* SrCaGe (P4/nmm), (100) surface, 17.1 Å film: PBEsol+D3(BJ) ionization energy 2.86 eV
* PBr5 (phosphorus pentabromide) (Pbcm), (010) surface, 8.8 Å film: WC ionization energy 5.83 eV